Simulation summary

At the anisotropic Eliashberg theory in r²SCAN level, Li2HgCd (No. 225) shows a superconducting transition temperature from anisotropic Eliashberg theory with the r2SCAN functional of 1.2 K.

At the HSE level, GaTeBr (No. 58) shows a computed band gap of 2.92 eV.

According to r²SCAN+rVV10, perovskite CsCaH3 (Pm-3m) has a mean atomic volume of 19.1 Å³ per atom.

According to r²SCAN+rVV10, MgTlSb (No. 129) has a heat of formation of -0.29 eV/atom.